[r2SCAN] orthorhombic Zn2Au3Ag (#65): real part ε1 of the complex permittivity for 633 nm light = -18, dielectric loss factor ε″ at 633 nm wavelength = 7.4
[r2SCAN] V2Ru3Ir (P2/m): real part ε1 of the complex permittivity for 633 nm light = 4.8, dielectric loss factor ε″ at 633 nm wavelength = 51